a free-standing (101) slab of tetragonal (P42/nmc) ZrO₂ with 6 cation layers (indexed on a 3.6 × 3.6 × 5.2 Å cell, bare, doped with 1 Ba for Zr and 1 O vacancy per 45 Å² cell, dopants in the middle layers) was studied in PBEsol on r2SCAN+rVV10 geometries (remark: not checked against measurements; includes the doped film's leaving its phase), where its Ba solution energy with rock-salt BaO as the Ba source and monoclinic ZrO₂ as the sink equals 0.446 eV per Ba and its absolute difference in vacuum-level step between the doped and undoped films equals 0.41 eV.

Within r2SCAN on r2SCAN+rVV10 geometries, a freestanding anatase (I41/amd) TiO₂ (101) slab with 6 cation layers (2×1 cell, bare, doped with 1 Ba for Ti and 1 O vacancy per 39 Å² cell, dopants in the outermost cation layer) (remark: not checked against measurements) is found to have a solution energy (taking up rock-salt BaO and giving off rutile TiO2) of -0.755 eV per Ba and a ΔE_vac(doped) − ΔE_vac(undoped) with ΔE_vac taken as dopant-side face minus far face of -2.51 eV.